Calculated properties

compound  symmetry  case  functional  remark  result
Al2TeS5  P1  -  r2SCAN+rVV10  -  compression modulus 22 GPa
LaMg2Si2(110) slab  P4/mmm  -  r²SCAN  -  workfunction 3.70 eV
Ta3Se4(10-10) slab  P63/m  -  the study of adsorption in HSE06 (starting from r2SCAN+rVV10's structures)  -  adsorption energy E_ads of OH calculated with the HSE06 hybrid functional -2.50 eV; HSE06-calculated oxygen adsorption energy ΔE_O -2.57 eV; HSE06-calculated ΔE_O* − ΔE_OH* -0.07 eV
ZrFe3Ge2  P6/mmm  -  r²SCAN  -  shear modulus of elasticity 87 GPa; Young's modulus of elasticity 218 GPa
NiAs-type PtSn  P63/mmc  -  r2SCAN+rVV10  -  average surface energy γ_avg of the Wulff particle 1.429 J/m2; Wulff area fraction of the main facet family 38 %; flatness of the crystal's equilibrium form 1; Wulff shape elongation 1.24; sphericity of the Wulff shape 0.95; formation energy of a 5 nm nanoparticle -0.390 eV/atom
Lu3AlO6  R-3  (11-23) surface  r²SCAN  -  surface energy σ 1.49 J/m2
CrTeBr  Pmmn  -  r2SCAN+rVV10  the magnetic order is undecided  maximum local magnetic moment 3.06 Bohr magnetons; magnetic polarization J 0.45 T; magnitude of the spin polarisation P at the Fermi energy 66 %; energy of the lowest non-ferromagnetic order relative to the ferromagnetic state 1 meV per magnetic atom
Cu6FeTiSe8(112) slab  P-42m  -  r²SCAN  -  surface energy σ 0.48 J/m2
Nb3Al2C  P4132  B_i  r²SCAN  -  B binding energy (one added atom) -1.32 eV; relaxation volume Ω_rel of an interstitial boron atom 7.5 Å^3; Δμ_tot of the cell upon incorporation of a single B atom 0.00 Bohr magnetons
Pr2Pt3(011) slab  Cmce  -  r²SCAN  -  workfunction 3.05 eV
Ti3Cr2Ge3  P63/mcm  -  r²SCAN  -  density ρ 6.40 g/cm3; decomposition energy (negative if stable) 30 meV/atom; E_coh 4.56 eV/atom; DOS(EF) 0.87 per eV per atom
BiMgO3  R3  -  r2SCAN for the defects, against the other code's G0W0 band edges  -  p-type pinning energy E_pin(p) − E_VBM(G₀W₀) 0.96 eV; n-type Fermi-level limit below the G₀W₀ conduction band edge 1.41 eV
Fe2Ga2S5  P-3m1  -  r2SCAN+rVV10  -  cell volume per atom 18.9 A^3/atom
Sr3Ga2O6  I4/mmm  -  r2SCAN+rVV10  -  density ρ 5.57 g/cm3; decomposition energy (negative if stable) 3 meV/atom; E_coh 5.33 eV/atom
HeCa3Al2O6  I4/mmm  -  r²SCAN  -  net spin moment 0.00 μ_B/atom
HgCd4S5  R3m  Zn_i  r2SCAN+rVV10  with the framework broken  Zn binding energy (one added atom) -0.57 eV